Computed values

Crystal, Space group, System, Method, Remark, Result
an extra Co atom in amorphous La2Hf2O7, -, mean over cells' lowest sites, r²SCAN, not checked against measurements; a learned potential made the glass, transition level above valence band (+3/+2) 1.03 eV; transition level above valence band (+2/+1) 2.51 eV; transition level above valence band (+1/0) 3.12 eV; transition level above valence band (0/-1) 3.35 eV
the reaction Rh(MeCp)(chd)* → Rh(cyclo[CH2CHCHCHCHCH])(MeCp)* + H* on Rh(211) precovered with 1.7 (MeCp) per nm², -, "1.78 nm² cell, chd: 1,3-cyclohexadiene", harmonic transition-state theory on rev-vdW-DF2, "this method missed its lab check on clean surfaces' barriers; the layer has a lower arrangement that the search missed; the barrier may be too high, as the path starts above the reactants' lowest state; the saddle has no imaginary mode on a rigid slab; DFT didn't follow the whole path; may be too fast, as any rise to the separated fragments isn't counted", "log10 of the reaction probability per collision from the gas (300 °C, if the layer doesn't block it) 0.0"
a-In-Ga-O (cation ratio In:Ga = 1:5), -, "O atom (bonded to 1 In and 2 Ga; 3.13 Å from the defect) at interstitial H (charge +1; as a hydroxyl; nearest metals Ga at 2.5 Å, Ga at 2.6 Å, In at 2.8 Å, Ga at 2.8 Å and Ga at 2.8 Å)", HSE06 on r2SCAN geometries, such values missed their lab check; a learned potential made the glass; includes a lasting rearrangement of the glass, quadrupole coupling C_Q of ¹⁷O 5.57 MHz
interstitial O atom in the vicinity of the a-HfO2/a-In2O3 interface, -, "d = 1.4 Å from interface 1 into a-In2O3, first shell: 2 In / 1 O (charge +2), 4 In (charge -2)", HSE06, one site in one model, "net spin moment (charge state -1) 1 μB; length of the O atom's shortest bond, to In (charge state -1) 2.099 Å; intrinsic atomic orbital (IAO) charge of the O atom (charge state -1) -0.82 e; largest Hirshfeld spin of one atom, on O (charge state -1) 0.74 μB"
TiN, Fm-3m, "Ir migration by the vacancy mechanism, on Ti's site, paired with a vacancy of Ti", r²SCAN, -, Bader charge of Ir (at the transition state) 0.92 e; magnetic moment of Ir (at the transition state) 0 μB; relaxation volume (at the transition state) 5.1 Å³; shortest Ir-N distance (at the transition state) 2.08 Å; shortest Ir-Ti distance (at the transition state) 2.44 Å
"Cl/Si(100)-(2×1) (two Cl per dimer, one on each atom)", -, "recoil ejection of SiCl from the surface, off-normal kick of 25° (from the outward normal, random open azimuth) applied to SiCl as a unit, 9.442 eV, 3 surface Si-Si bonds, Si depth 1.94 Å below the highest atom, 1.18 nm² cell, T = 0 K, single run", r2SCAN molecular dynamics, -, largest displacement in the slab (as the SiCl comes clear) 1.50 Å
interstitial O at the asymmetric 35.4° grain boundary (1 -4 1)/(-11 -4 5) (Σ27) in fcc Ir, -, "site ranked 16 of 123 from the most stable by a learned potential, 1.06 solute atoms per nm²", PBEsol + Landauer transport, the same calculation in r2SCAN missed its lab check on pure metals' clean boundaries; the solute changed the boundary's structure, specific resistance added to the clean boundary's -0.003 fΩ m²; specific resistance 0.607 fΩ m²; mean electron reflection probability (incident from the (1 -4 1) grain) 55.8 %; mean electron reflection probability (incident from the (-11 -4 5) grain) 55.1 %; Landauer conductance per area 0.9132 ×10¹⁵ S/m²
SiH4* → SiH3* + H* on the Si-terminated tetragonal MoSi2(112) surface with 4.0 PF3/nm² preadsorbed, -, supercell area of 1.24 nm², r2SCAN+rVV10//rev-vdW-DF2, "the same calculation in rev-vdW-DF2 missed its lab check on clean surfaces' barriers; the layer has a lower arrangement that the search missed; the surface itself rearranges; counts from the reactant's rearranged layer; the top may be too high, as its layer is in a higher form than the reactant's; the search may have missed a lower arrangement of the layer", "energy of the transition state relative to the gas-phase reactant 0.40 eV; energy of the transition state less that on the clean surface, both relative to the gas 0.23 eV"